DFT results

crystal & space group & method & result \\
\hline
C20O2I2F8 & P2_1/c & r2SCAN+rVV10 & quadrupole coupling size (I) 2028 MHz; highest NQR line (I) 600 MHz \\
AcSeS & P2_1/c & r2SCAN+rVV10 & quadrupole coupling size (S) 4.86 MHz; highest NQR line (S) 2.61 MHz \\
UPdSb & P63/mmc & r2SCAN meta-GGA & quadrupole coupling size (Sb) 123 MHz; highest NQR line (Sb) 36.9 MHz \\
Gd(C2O4)Cl·3H2O & P2_1/c & r2SCAN+rVV10 & quadrupole coupling size (Cl) 1.74 MHz; highest NQR line (Cl) 0.993 MHz \\
ZnSbF5 & C2/c & r2SCAN meta-GGA & quadrupole coupling size (Sb) 330 MHz; highest NQR line (Sb) 94.1 MHz \\
Hg2AsBr & Pmma & r2SCAN+rVV10 & quadrupole coupling size (Br) 138 MHz; highest NQR line (Br) 69.8 MHz \\
CoMnB2 & Pmc2_1 & r2SCAN meta-GGA & quadrupole coupling size (Co) 19.3 MHz; highest NQR line (Co) 3.96 MHz \\
CuCaSrGe3 & Fmmm & r2SCAN meta-GGA & quadrupole coupling size (Ca) 0.337 MHz; highest NQR line (Ca) 0.070 MHz; field gradient Vzz (Cu) 4.18 ×10²¹ V/m²; field gradient's asymmetry (Cu) 0.03; quadrupole coupling size (Cu) 22.3 MHz; highest NQR line (Cu) 11.1 MHz \\
Mo4GaAlC2 & P-6m2 & r2SCAN meta-GGA & quadrupole coupling size (Al) 14.2 MHz; highest NQR line (Al) 4.26 MHz; field gradient Vzz (C) 0.01 ×10²¹ V/m² \\
ZnKPO4 & Pna2_1 & r2SCAN meta-GGA & quadrupole coupling size (Zn) 8.26 MHz; highest NQR line (Zn) 2.40 MHz; field gradient Vzz (P) -0.181 ×10²¹ V/m²; field gradient's asymmetry (P) 0.84 \\
NbVNiRh & Pmmm & r2SCAN meta-GGA & quadrupole coupling size (V) 0.869 MHz; highest NQR line (V) 0.179 MHz; field gradient Vzz (Ni) -1.36 ×10²¹ V/m²; field gradient's asymmetry (Ni) 0.10; quadrupole coupling size (Ni) 5.31 MHz; highest NQR line (Ni) 2.66 MHz \\
MoScAcO6 & P312 & r2SCAN meta-GGA & quadrupole coupling size (O) 0.982 MHz; highest NQR line (O) 0.263 MHz \\